DFT results

Q: What does PBE give for CoNiC2 (space group Amm2)?
A: The density of states within about 0.2 eV of the Fermi level is 0.748 states/eV per atom and the mean Fermi velocity is 2.599 10⁵ m/s.